Calculated properties

MgGeN2 (space group No. 122) / DFT (r2SCAN) / C11: 257 GPa / C12: 104 GPa / C13: 141 GPa / C33: 193 GPa / C44: 146 GPa / C66: 110 GPa
Cu3Al (space group No. 139) / DFT (r2SCAN) / C11: 161 GPa / C12: 149 GPa / C13: 144 GPa / C33: 170 GPa / C44: 95.3 GPa / C66: 107 GPa
K3Cu8S6 (space group No. 12) / DFT (r2SCAN) / C11: 68.7 GPa / C12: 28.8 GPa / C13: 33.5 GPa / C22: 98.1 GPa / C23: 26.6 GPa / C33: 75.2 GPa
Gd3Y13O24 (space group No. 1) / DFT (r2SCAN) / C24: 0.0 GPa / C25: 0.0 GPa / C26: -9.2 GPa / C34: 0.0 GPa / C35: 0.0 GPa / C36: 9.3 GPa
SrVHTeO6 (space group P21/c) / DFT (r2SCAN) / C44: 25.8 GPa / C55: 24.6 GPa / C66: 24.1 GPa / C15: -2.0 GPa / C25: 5.6 GPa / C35: -2.3 GPa
C6H8F5NS (space group No. 2) / r²SCAN+rVV10 / C44: 6.6 GPa / C55: 7.5 GPa / C66: 9.8 GPa / C14: -1.3 GPa / C15: -1.7 GPa / C16: 4.6 GPa
La3NSe3 (space group No. 62) / r²SCAN+rVV10 / C44: 37.3 GPa / C55: 28.0 GPa / C66: 25.4 GPa
MgHfPd (space group No. 129) / DFT (r2SCAN) / C11: 159 GPa / C12: 78.5 GPa / C13: 69.2 GPa / C33: 102 GPa / C44: 55.2 GPa / C66: 66.3 GPa
ZrNbMoIr (space group F-43m) / DFT (r2SCAN) / C11: 407 GPa / C12: 126 GPa / C44: 78.6 GPa
C4H12Br4CuN2 (space group No. 15) / r²SCAN+rVV10 / C44: 2.7 GPa / C55: 7.8 GPa / C66: 9.4 GPa / C15: 3.1 GPa / C25: 0.8 GPa / C35: -1.2 GPa
Cs4CuAgAs2 (space group No. 12) / r²SCAN+rVV10 / C44: 5.4 GPa / C55: 18.2 GPa / C66: 1.3 GPa / C15: 0.8 GPa / C25: 0.0 GPa / C35: -1.8 GPa
Nb3In (space group No. 63) / DFT (r2SCAN) / C44: 42.4 GPa / C55: 66.5 GPa / C66: 68.9 GPa
RuO2F2 (space group No. 92) / DFT (r2SCAN) (remark: elastically unstable) / C11: 62.7 GPa / C12: 91.3 GPa / C13: 52.4 GPa / C33: 145 GPa / C44: 58.3 GPa / C66: 41.2 GPa
Bi3B6O14 (space group No. 1) / DFT (r2SCAN) / C45: -4.0 GPa / C46: -3.4 GPa / C56: -5.1 GPa
Cu2Au2Ga (space group No. 15) / DFT (r2SCAN) / C46: -1.4 GPa
NaBaBO3 (space group No. 12) / DFT (r2SCAN) / C11: 163 GPa / C12: 53.9 GPa / C13: 36.1 GPa / C22: 167 GPa / C23: 32.0 GPa / C33: 103 GPa
RhOF (space group No. 59) / r²SCAN+rVV10 / C11: 293 GPa / C12: 39.7 GPa / C13: 41.9 GPa / C22: 449 GPa / C23: 21.6 GPa / C33: 77.9 GPa
HfNi2B4 (space group No. 71) / DFT (r2SCAN) / C11: 535 GPa / C12: 130 GPa / C13: 115 GPa / C22: 420 GPa / C23: 123 GPa / C33: 574 GPa
Hf2Ta2C3 (space group C2/m) / DFT (r2SCAN) / C11: 443 GPa / C12: 140 GPa / C13: 142 GPa / C22: 454 GPa / C23: 115 GPa / C33: 444 GPa
Y4Ni2SnGe4 (space group C2/m) / DFT (r2SCAN) / C44: 62.5 GPa / C55: 43.3 GPa / C66: 56.5 GPa / C15: -9.3 GPa / C25: 0.0 GPa / C35: 4.0 GPa
CsAg(NO3)2 (space group No. 12) / DFT (r2SCAN) / C46: -0.9 GPa
Cs2Na2IrO4 (space group No. 12) / DFT (r2SCAN) / C46: -0.7 GPa
LuTiO3 perovskite / r²SCAN+U / C11: 346 GPa / C12: 167 GPa / C13: 159 GPa / C22: 242 GPa / C23: 105 GPa / C33: 306 GPa
BaN2 (space group No. 15) / DFT (r2SCAN) / C44: 52.3 GPa / C55: 38.6 GPa / C66: 36.3 GPa / C15: -15.4 GPa / C25: 21.3 GPa / C35: 1.5 GPa
Pd2Au3 (space group No. 63) / DFT (r2SCAN) / C11: 228 GPa / C12: 154 GPa / C13: 119 GPa / C22: 241 GPa / C23: 113 GPa / C33: 237 GPa
CoGa4Al (space group I4/mcm) / DFT (r2SCAN) / C11: 165 GPa / C12: 39.2 GPa / C13: 79.7 GPa / C33: 208 GPa / C44: 28.5 GPa / C66: 55.6 GPa
C6H12N2O4Pd (space group No. 2) / r²SCAN+rVV10 / C11: 24.2 GPa / C12: 13.5 GPa / C13: 14.9 GPa / C22: 29.9 GPa / C23: 9.3 GPa / C33: 47.1 GPa
Nb5Pt4Zn (space group No. 123) / DFT (r2SCAN) / C11: 427 GPa / C12: 89.9 GPa / C13: 153 GPa / C33: 373 GPa / C44: 151 GPa / C66: 51.4 GPa
Y6SnP3S2 (space group C2/m) / DFT (r2SCAN) / C46: -6.9 GPa
Ca2Ag4Ga3Al (space group No. 115) / DFT (r2SCAN) / C11: 81.7 GPa / C12: 56.4 GPa / C13: 64.3 GPa / C33: 102 GPa / C44: 28.1 GPa / C66: 27.8 GPa
Zr6ZnSn (space group No. 200) / DFT (r2SCAN) / C11: 191 GPa / C12: 57.6 GPa / C44: 48.2 GPa
C18H16BrN (space group P-1) / r²SCAN+rVV10 / C11: 18.0 GPa / C12: 8.3 GPa / C13: 11.7 GPa / C22: 15.8 GPa / C23: 6.9 GPa / C33: 16.8 GPa